DFT results

formula; method; B-H distance in the transition state (breaking bond) [Å]; H-F distance in the transition state (forming bond) [Å]; magnitude of the transition state's imaginary frequency (rigid slab) [cm-1]; net Bader charge on the adsorbate in the transition state [e]; zero-point correction to the forward barrier [eV]
step in which adsorbed BH3 and adsorbed F react to give adsorbed BH2 and adsorbed HF on Mo(111); rev-vdW-DF2; 1.82; 1.16; 780; -1.10; -0.10